Calculated properties

Compound, Symmetry, Functional, Theoretical band gap [eV]
Y2RhPd, Fm-3m, HSE06, 0.00